Computed values

r²SCAN+rVV10 predicts that antimony(III) azide(11$\bar{2}$0) surface in R$\bar{3}$ has a surface energy of 0.21 J/m2.

r²SCAN gives the (100) surface of Mg8Cd3InTe12 in P1 a surface energy of 0.31 J/m2.

r²SCAN gives MnFe$_{3}$Si$_{4}$(321) surface in Im$\bar{3}$m (no spin) a surface energy of 2.50 J/m2.

r²SCAN+rVV10 gives ordered In$_{0.2}$Ga$_{0.8}$As(102) surface in P2$_{1}$ a surface energy of 0.71 J/m2.

r²SCAN gives the (110) surface of CuZn2CoS4 in I-42m a surface energy of 0.62 J/m2.

r²SCAN gives Cu3Au-type PtCu$_{3}$(110) surface a surface energy of 1.88 J/m2.

r²SCAN+rVV10 predicts that Er$_{3}$NiRhSi$_{4}$(11$\bar{2}$1) surface in P$\bar{6}$ (no spin) has a surface energy of 1.58 J/m2.

r²SCAN gives Y$_{2}$Mn$_{3}$Al$_{9}$(310) surface in Cmcm a surface energy of 1.56 J/m2.

r²SCAN predicts that Er$_{2}$Pt$_{9}$Ga$_{3}$(11$\bar{2}$) surface in C2/c has a surface energy of 1.67 J/m2.

r²SCAN+rVV10 gives InSn$_{2}$Te$_{2}$Br(100) surface in P2$_{1}$/m a surface energy of 0.24 J/m2.

r²SCAN gives ordered MgTe$_{0.5}$S$_{0.5}$(110) surface in I$\bar{4}$2d a surface energy of 0.49 J/m2.

r²SCAN gives GdCu$_{11}$AlNb$_{3}$O$_{16}$(011) surface in P1 (remark: may be polar) a surface energy of 0.57 J/m2.

r²SCAN gives Hf$_{26}$N$_{35}$(40$\bar{1}$) surface in C2/m a surface energy of 1.49 J/m2.

r²SCAN gives β-sulfur(VI) oxide(10$\bar{3}$) surface a surface energy of 0.03 J/m2.

r²SCAN predicts that La$_{2}$AlN$_{3}$(101) surface in C2/c has a surface energy of 1.23 J/m2.

r²SCAN gives KTlIn$_{2}$Ta$_{3}$WO$_{12}$(010) surface in P$\bar{1}$ a surface energy of 0.76 J/m2.

r²SCAN predicts that NbAg(001) surface in P4/nmm has a surface energy of 1.33 J/m2.

r²SCAN predicts that Ta$_{4}$MnAl$_{7}$(02$\bar{2}$1) surface in R$\bar{3}$m has a surface energy of 2.02 J/m2.

r²SCAN gives the (010) surface of CuAl2PN4 in Pmn21 a surface energy of 2.10 J/m2.

r²SCAN+rVV10 gives the (100) surface of antiperovskite Ba3SnO in Pm-3m a surface energy of 0.77 J/m2.

r²SCAN predicts that the (010) surface of Cs2NiPt3Ge4 in P1 (no spin) has a surface energy of 0.32 J/m2.

r²SCAN+rVV10 gives Na$_{4}$Sn$_{3}$GeP$_{4}$(01$\bar{1}$2) surface in P3m1 (remark: may be polar) a surface energy of 0.74 J/m2.

r²SCAN gives CaNdSc$_{4}$O$_{8}$(010) surface in P2$_{1}$/c a surface energy of 1.15 J/m2.

r²SCAN+rVV10 predicts that Ag$_{2}$In$_{2}$SeS$_{3}$(101) surface in C2 has a surface energy of 0.57 J/m2.

r²SCAN predicts that C15b HfNi$_{5}$(311) surface has a surface energy of 2.45 J/m2.

r²SCAN+rVV10 gives KLiAgSbS$_{4}$(101) surface in I$\bar{4}$ a surface energy of 0.38 J/m2.

r²SCAN gives YRhGeO$_{5}$(201) surface in Pbam a surface energy of 1.52 J/m2.

r²SCAN predicts that NaY$_{2}$OF$_{5}$(103) surface in I$\bar{4}$m2 has a surface energy of 0.65 J/m2.

r²SCAN predicts that strontium chromite(103) surface in P4/mmm has a surface energy of 0.89 J/m2.

r²SCAN gives Cu$_{2}$AsO$_{4}$(112) surface in I4$_{1}$/amd a surface energy of 0.41 J/m2.

r²SCAN+rVV10 gives Cs$_{2}$CaSnI$_{6}$(201) surface in P2$_{1}$/c a surface energy of 0.26 J/m2.

r²SCAN+rVV10 gives lanthanum orthoniobate(12$\bar{1}$) surface in C2/c a surface energy of 1.13 J/m2.